DFT results

Formula & Space group & Method & Volume [Å³ per atom] \\
\hline
Co5GaB2 & Immm & DFT (r2SCAN) & 9.9 \\
CuF & I4/mmm, #139 & DFT (r2SCAN) & 13.7 \\
CuY$_{3}$As$_{2}$O$_{2}$ & Amm2, #38 & r²SCAN+rVV10 & 18.2 \\
Mn$_{2}$NF & P4/nmm, #129 & DFT (r2SCAN) & 10.8 \\